Calculations on Sb on Si's site near the interface of SiO2 on Si3N4 (1.3 Å into the amorphous SiO2 from interface 2, at a site bonded to 1 N + 3 O) with hybrid DFT (HSE06) (remark: one site in one model; this method missed its lab check) yield a transition level above valence band of amorphous Si3N4 (+1/0) of 0.29 eV, a transition level below conduction band of amorphous Si3N4 (+1/0) of 4.15 eV, a transition level above valence band of amorphous SiO2 (+1/0) of 2.63 eV, a transition level below conduction band of amorphous SiO2 (+1/0) of 4.84 eV, a transition level above valence band of amorphous Si3N4 (0/-1) of 1.06 eV and a transition level below conduction band of amorphous Si3N4 (0/-1) of 3.39 eV.